Computed values

O diffusion along the coincidence interface of Mo(110) with N-terminated wurtzite AlN(000-1), surface cell ratio 6:5, misorientation 19.5°, ε1 = 1.4% and ε2 = -0.6% in AlN / GGA-PBEsol (remark: the same calculation in r2SCAN missed its lab check; an idealized interface; the path in the bulk is nearly flat, and its top is unsure) / minimum activation energy over directions, referenced to bulk diffusion 2.05 eV / lowest grain-boundary diffusion activation energy relative to bulk, including the segregation energy -0.24 eV
S diffusion along the Σ13 (320)[001] symmetric tilt grain boundary in fcc Cu / RPBE (remark: the same calculation in r2SCAN missed its lab check; may depend on the cell's width) / minimum activation energy over directions, referenced to bulk diffusion -0.58 eV / lowest grain-boundary diffusion activation energy relative to bulk, including the segregation energy -1.32 eV
intergranular diffusion of Ar along the Σ5 (210)[001] symmetrical tilt boundary in fcc Rh / RPBE (remark: the same calculation in r2SCAN missed its lab check; may depend on the cell's width) / minimum activation energy over directions, referenced to bulk diffusion -0.51 eV / lowest grain-boundary diffusion activation energy relative to bulk, including the segregation energy -2.83 eV